RPBE predicts that Zr at the Σ3 (111)[1-10] symmetric tilt grain boundary in fcc Cu (one solute atom per 0.66 nm²) (remark: the same calculation in r2SCAN missed its lab check) has a segregation energy at the preferred site with respect to the substitutional position in bulk Cu (negative = exothermic) of 0.03 eV.